Formula	Method	Remark	Result
amorphous Hf78La22 oxynitride with 44% N	r²SCAN+rVV10	a learned potential made the glass	isochoric specific heat capacity from harmonic phonons at 500 K 0.297 J/g·K; isochoric specific heat capacity from harmonic phonons at 600 K 0.306 J/g·K
amorphous Hf0.51Y0.28Al0.21O0.753N0.668	r²SCAN+rVV10	a learned potential made the glass	isochoric specific heat capacity from harmonic phonons at 500 K 0.375 J/g·K; isochoric specific heat capacity from harmonic phonons at 600 K 0.388 J/g·K
amorphous Ge15As27Te15Se43	r²SCAN+rVV10	a learned potential made the glass	isochoric specific heat capacity from harmonic phonons at 100 K 0.207 J/g·K; isochoric specific heat capacity from harmonic phonons at 150 K 0.246 J/g·K; isochoric specific heat capacity from harmonic phonons at 200 K 0.265 J/g·K; isochoric specific heat capacity from harmonic phonons at 250 K 0.275 J/g·K; isochoric specific heat capacity from harmonic phonons at 300 K 0.281 J/g·K; isochoric specific heat capacity from harmonic phonons at 400 K 0.288 J/g·K
amorphous Si0.65Ba0.35O0.582N0.712	r²SCAN+rVV10	a learned potential made the glass	isochoric specific heat capacity from harmonic phonons at 500 K 0.550 J/g·K; isochoric specific heat capacity from harmonic phonons at 600 K 0.580 J/g·K
amorphous 72.6SnO2·12.7In2O3·8.9Ga2O3·5.7Al2O3	r²SCAN+rVV10	a learned potential made the glass	isochoric specific heat capacity from harmonic phonons at 100 K 0.162 J/g·K; isochoric specific heat capacity from harmonic phonons at 150 K 0.245 J/g·K; isochoric specific heat capacity from harmonic phonons at 200 K 0.310 J/g·K; isochoric specific heat capacity from harmonic phonons at 250 K 0.360 J/g·K; isochoric specific heat capacity from harmonic phonons at 300 K 0.396 J/g·K; isochoric specific heat capacity from harmonic phonons at 400 K 0.443 J/g·K
W49Zn29Al22 glass	r2SCAN	a learned potential made the glass; some cells are partly ordered	isochoric specific heat capacity from harmonic phonons at 500 K 0.211 J/g·K; isochoric specific heat capacity from harmonic phonons at 600 K 0.213 J/g·K
amorphous SiO0.181N1.213	r²SCAN+rVV10	a learned potential made the glass	isochoric specific heat capacity from harmonic phonons at 100 K 0.158 J/g·K; isochoric specific heat capacity from harmonic phonons at 150 K 0.308 J/g·K; isochoric specific heat capacity from harmonic phonons at 200 K 0.450 J/g·K; isochoric specific heat capacity from harmonic phonons at 250 K 0.577 J/g·K; isochoric specific heat capacity from harmonic phonons at 300 K 0.685 J/g·K; isochoric specific heat capacity from harmonic phonons at 400 K 0.847 J/g·K
amorphous Ni50Ti28N22	r2SCAN	a learned potential made the glass; the alloy has partly unmixed; some cells are partly ordered	isochoric specific heat capacity from harmonic phonons at 100 K 0.235 J/g·K; isochoric specific heat capacity from harmonic phonons at 150 K 0.334 J/g·K; isochoric specific heat capacity from harmonic phonons at 200 K 0.396 J/g·K; isochoric specific heat capacity from harmonic phonons at 250 K 0.436 J/g·K; isochoric specific heat capacity from harmonic phonons at 300 K 0.462 J/g·K; isochoric specific heat capacity from harmonic phonons at 400 K 0.494 J/g·K
amorphous Al46Ba38Hf16 oxide	r²SCAN+rVV10	a learned potential made the glass	isochoric specific heat capacity from harmonic phonons at 500 K 0.456 J/g·K; isochoric specific heat capacity from harmonic phonons at 600 K 0.472 J/g·K
amorphous Ge10Sb8Te82	r²SCAN+rVV10	a learned potential made the glass	isochoric specific heat capacity from harmonic phonons at 100 K 0.172 J/g·K; isochoric specific heat capacity from harmonic phonons at 150 K 0.188 J/g·K; isochoric specific heat capacity from harmonic phonons at 200 K 0.195 J/g·K; isochoric specific heat capacity from harmonic phonons at 250 K 0.199 J/g·K; isochoric specific heat capacity from harmonic phonons at 300 K 0.201 J/g·K; isochoric specific heat capacity from harmonic phonons at 400 K 0.202 J/g·K
amorphous Si67C33 at 2.352 g/cm³	r²SCAN+rVV10	a learned potential made the glass	isochoric specific heat capacity from harmonic phonons at 500 K 0.939 J/g·K; isochoric specific heat capacity from harmonic phonons at 600 K 0.981 J/g·K
amorphous 70.1ZrO2·29.9La2O3	r²SCAN+rVV10	a learned potential made the glass	isochoric specific heat capacity from harmonic phonons at 500 K 0.448 J/g·K; isochoric specific heat capacity from harmonic phonons at 600 K 0.460 J/g·K